Computed values

HfCu4Zn [#216]
functional: PET-OMat-S (machine-learned potential)
ΔEf: -0.1 eV per atom

Al3GaSb2Bi2 [#42]
functional: MS0
ΔEf: -0.1 eV per atom